- intermetallic Ru3PtNi2 (Pmma), (100) facet, 7.4 Å film: HSEsol calculated band gap 0.0 eV
- ZnMoN2 (P63/mmc), (11-20) surface, 5.8 Å film: PBEsol ionization potential 4.0 eV
- NbVP (P31m), W substituting for V, 1 in 9: r²SCAN+rVV10 substitution energy 1.1 eV
- indium aluminum phosphide (In2Al3P5) (C2), Sn at the In position (Sn(In)), 1 in 6: WC (remark: doubtful: it includes the strain energy of another functional's geometry) substitution energy 1.3 eV
- lanthanum cobalt germanide (La3Co2Ge4) (C2/m), (010) facet, 6.2 Å film: HISS density of states within about 0.2 eV of the Fermi level 0.456 states/eV per atom
- Ti4InGeC2 (P-6m2), (11-20) facet, 4.6 Å film: HSE06 calculated band gap 0.0 eV
- intermetallic Nb5WPtAl (Pmm2): r²SCAN+rVV10 (remark: doubtful: it includes the strain energy of another functional's geometry) formation energy -0.3 eV per atom
- intermetallic TiV2Mo (Fm-3m), (110) facet, 4.3 Å film: r²SCAN+SOC density of states within about 0.2 eV of the Fermi level 1.530 states/eV per atom